PBE+D3(BJ)-ATM run on In2GaAlSe6 in P-6m2 (remark: without LO-TO splitting) finished: highest zone-center phonon = 350 cm⁻¹